First-principles data

| Compound | Space group | System | expt. | Theory | Result |
|---|---|---|---|---|---|
| LaCu2O4 | C2/c | - | - | r2SCAN meta-GGA | ρ 6.51 g/cm³; signed distance to the hull of all other phases (positive above) -13 meV atom⁻¹ |
| La2SnSb | Cmcm | - | - | r²SCAN+rVV10 | ρ 6.42 g/cm³; signed distance to the hull of all other phases (positive above) 14 meV atom⁻¹; cohesive energy per atom 4.90 eV per atom; DOS(E_F) 0.50 per eV per atom |
| CoNi2In5 | C222 | - | - | r2SCAN meta-GGA | ρ 8.62 g/cm³; signed distance to the hull of all other phases (positive above) 55 meV atom⁻¹; cohesive energy per atom 3.35 eV per atom; DOS(E_F) 0.42 per eV per atom |
| MoO | I41/amd | - | - | r2SCAN meta-GGA | ρ 7.65 g/cm³; signed distance to the hull of all other phases (positive above) 96 meV atom⁻¹; cohesive energy per atom 5.72 eV per atom; DOS(E_F) 0.25 per eV per atom |
| FeAl2Ge | P4/nmm | non-spin-polarized | - | r2SCAN meta-GGA | ρ 5.32 g/cm³; cohesive energy per atom 3.97 eV per atom; DOS(E_F) 0.112 per eV per atom |
| Ti3OsIr | P4mm | - | - | r2SCAN meta-GGA | ρ 11.65 g/cm³; signed distance to the hull of all other phases (positive above) 14 meV atom⁻¹; cohesive energy per atom 6.64 eV per atom; DOS(E_F) 0.32 per eV per atom |
| MgTa2O5 | P2/c | - | - | r2SCAN meta-GGA | ρ 8.61 g/cm³; signed distance to the hull of all other phases (positive above) 16 meV atom⁻¹; cohesive energy per atom 6.94 eV per atom |
| epsilon-Ag3Sn | Pmmn | - | density = 9.93 g/cm³ (Cu3Ti type (oP8)) | r²SCAN+rVV10 | ρ 9.95 g/cm³; cohesive energy per atom 3.24 eV per atom; DOS(E_F) 0.262 per eV per atom |
| LuCu2O4 | I41/a | - | - | r²SCAN+U | ρ 8.24 g/cm³; signed distance to the hull of all other phases (positive above) -34 meV atom⁻¹ |
| Lu2Cu2O5 | Pna21 | - | - | r²SCAN+U | ρ 8.23 g/cm³; signed distance to the hull of all other phases (positive above) 21 meV atom⁻¹ |
| MgC | P3 | - | - | r²SCAN+rVV10 | ρ 1.78 g/cm³; signed distance to the hull of all other phases (positive above) 55 meV atom⁻¹; cohesive energy per atom 4.71 eV per atom; DOS(E_F) 0.23 per eV per atom |
| HfNiAs2 | Pbam | - | - | r²SCAN+rVV10 | ρ 9.79 g/cm³; signed distance to the hull of all other phases (positive above) 10 meV atom⁻¹; cohesive energy per atom 5.19 eV per atom; DOS(E_F) 0.55 per eV per atom |
| TiAsTe | Immm | - | - | r²SCAN+rVV10 | ρ 6.92 g/cm³; signed distance to the hull of all other phases (positive above) -14 meV atom⁻¹; cohesive energy per atom 4.29 eV per atom; DOS(E_F) 0.11 per eV per atom |
| CuScO | P4/nmm | - | - | r2SCAN meta-GGA | ρ 4.84 g/cm³; signed distance to the hull of all other phases (positive above) 224 meV atom⁻¹; cohesive energy per atom 5.61 eV per atom; DOS(E_F) 0.12 per eV per atom |
| Al2SeF4 | Fmmm | - | - | r²SCAN+rVV10 | ρ 3.15 g/cm³; signed distance to the hull of all other phases (positive above) 129 meV atom⁻¹; cohesive energy per atom 5.05 eV per atom |
| CTeO5 | P-1 | - | - | r²SCAN+rVV10 | ρ 4.15 g/cm³ |
| Ti2Ru2Si | R-3m | - | - | r2SCAN meta-GGA | ρ 7.85 g/cm³; signed distance to the hull of all other phases (positive above) 103 meV atom⁻¹; cohesive energy per atom 6.12 eV per atom; DOS(E_F) 0.28 per eV per atom |
| BiTeS4 | P1 | - | - | r²SCAN+rVV10 | ρ 4.67 g/cm³; signed distance to the hull of all other phases (positive above) 46 meV atom⁻¹; cohesive energy per atom 3.04 eV per atom |
| CdGa6GeAs8 | F-43m | - | - | r2SCAN meta-GGA | ρ 5.30 g/cm³; signed distance to the hull of all other phases (positive above) 48 meV atom⁻¹; cohesive energy per atom 3.14 eV per atom; DOS(E_F) 0.04 per eV per atom |
| Li2(B2H7)(BH4) | Pmn21 | - | - | r2SCAN meta-GGA | ρ 0.66 g/cm³; cohesive energy per atom 3.23 eV per atom |
| La13Gd3O23 | P3m1 | - | - | r2SCAN meta-GGA | ρ 6.85 g/cm³; signed distance to the hull of all other phases (positive above) 32 meV atom⁻¹; cohesive energy per atom 6.89 eV per atom |
| KCu2Cl4F | P21/c | - | - | r2SCAN meta-GGA | ρ 3.00 g/cm³; signed distance to the hull of all other phases (positive above) 24 meV atom⁻¹; cohesive energy per atom 3.17 eV per atom |
| HfTi2O6 | Pbcn | non-spin-polarized | - | r²SCAN+rVV10 | ρ 6.58 g/cm³; cohesive energy per atom 7.27 eV per atom |
| SrPdIn4 | Cmcm | - | - | r2SCAN meta-GGA | ρ 7.32 g/cm³; signed distance to the hull of all other phases (positive above) 0 meV atom⁻¹; cohesive energy per atom 3.13 eV per atom; DOS(E_F) 0.33 per eV per atom |
| pyrite PtN2 | - | - | - | r2SCAN meta-GGA | ρ 13.23 g/cm³; signed distance to the hull of all other phases (positive above) 359 meV atom⁻¹; cohesive energy per atom 4.74 eV per atom |
| FeCuGe | Pbcm | - | - | r2SCAN meta-GGA | ρ 8.18 g/cm³; signed distance to the hull of all other phases (positive above) 149 meV atom⁻¹; cohesive energy per atom 4.03 eV per atom; DOS(E_F) 0.33 per eV per atom |
| AuInGa2O6 | P-1 | - | - | r2SCAN meta-GGA | ρ 8.10 g/cm³; signed distance to the hull of all other phases (positive above) 14 meV atom⁻¹; cohesive energy per atom 4.39 eV per atom |
| Y2Fe3CoSi4 | P-4m2 | - | - | r2SCAN meta-GGA | ρ 5.67 g/cm³; signed distance to the hull of all other phases (positive above) 23 meV atom⁻¹; cohesive energy per atom 5.16 eV per atom; DOS(E_F) 0.49 per eV per atom |
| Sn3Bi2 | R-3m | - | - | r²SCAN+rVV10 | ρ 7.24 g/cm³; signed distance to the hull of all other phases (positive above) 27 meV atom⁻¹; cohesive energy per atom 3.07 eV per atom; DOS(E_F) 0.08 per eV per atom |
| Ca3Zr4As3 | P4/nmm | - | - | r2SCAN meta-GGA | ρ 5.04 g/cm³; signed distance to the hull of all other phases (positive above) 81 meV atom⁻¹; cohesive energy per atom 4.71 eV per atom; DOS(E_F) 0.38 per eV per atom |
| Zn2TeS | P3 | - | - | r²SCAN+rVV10 | ρ 5.07 g/cm³; signed distance to the hull of all other phases (positive above) 55 meV atom⁻¹; cohesive energy per atom 2.94 eV per atom |
| Fe5Ga | Cmmm | - | - | r2SCAN meta-GGA | ρ 7.99 g/cm³; signed distance to the hull of all other phases (positive above) 23 meV atom⁻¹; cohesive energy per atom 4.43 eV per atom; DOS(E_F) 0.52 per eV per atom |